When an O atom (bonded to 2 In and 1 Zn; 2.89 Å from the defect) at interstitial H (charge -1; as H on metal; nearest metals Zn at 1.6 Å, Zn at 1.7 Å, Ga at 3.0 Å, In at 3.1 Å and Zn at 3.1 Å) in InGaZnO₄ in a low-density amorphous state at 5.24 g/cm³ is calculated with DFT (r2SCAN) (remark: not checked against measurements; a learned potential made the glass; usually not the lowest form at this charge; includes a lasting rearrangement of the glass; without the cell's charged background, about 0.2 eV higher per unit of positive charge; with the core hole its sign may differ), the initial-state oxygen 1s core-electron binding energy minus its mean value in the film without defects is -0.68 eV and the initial-state O 1s core-level binding energy shift relative to the same atom in the defect-free structure is -0.42 eV.